First-principles data

Crystal & Case & Method & Remark & Result \\
\hline
aqueous-phase attack of the OH⁻ ion that cleaves the Si–N bond of SiF3-N(SiH3)2 (a cluster representing silicon nitride) & 2 additional explicit water molecules, 1 M etchant, associative mechanism & ωB97M-V/SMD//B3LYP-D4 & this method missed its lab check; no saddle was found, so a constrained structure stands in for it; in ωB97M-V/SMD it lies below a neighboring minimum, so is no barrier from that side & Gibbs free energy difference ΔG at 25 °C of transition state 1 (Si-O formation accompanied by H transfer) with respect to the sum of the isolated reactants 32.0 kJ mol⁻¹ \\
clean rutile GeO2(110) & ordered monolayer of the alcohol C12H26O (R-OH → RO* + H*, R = dodecyl, H* on a surface anion), molecular coverage 4.2 nm⁻², 3 per periodic cell & optB88-vdW on rev-vdW-DF2 geometries & this kind of calculation missed its lab check; sensitive to the slab's thickness; such changes were mostly too negative; protons moved, so the layer isn't quite the equation's product & surface-dipole contribution to the work function change on coating (vacuum-level step, no band bending) -2.23 eV \\
clean Mo(110) & Si atom (bonded to F and 3 C) of intact adsorbed SiMe3F, surface coverage 0.89 nm⁻² & r²SCAN ΔSCF on r²SCAN+rVV10 geometries & not checked against measurements; at best metastable, as a reacted form is lower; the hole is probably overscreened in this small cell & core-level Si 2p3/2 binding-energy shift (relative to Si bonded to F and 3 C in gaseous SiMe3F, after adding the adsorbate-free surface's work function) -0.40 eV; final-state (screening) part of the Si 2p3/2 shift (relative to Si bonded to F and 3 C in gaseous SiMe3F, after adding the adsorbate-free surface's work function) -1.77 eV \\
bare Si(100), with buckled dimers (p(2×2)) & I atom (bonded to Ti, and to Si of the surface; one of 3 alike) of intact adsorbed TiI4, coverage 0.85 per nm² & PBEsol ΔSCF on r²SCAN+rVV10 geometries & its lab check passed, but had no case like this; at best metastable, as a reacted form is lower; less sure, as electrons probably drifted into a level that the hole pulls down & BE(I 3d5/2) relative to E_vac of the surface prior to adsorption (single-line experimental calibration) 625.11 eV \\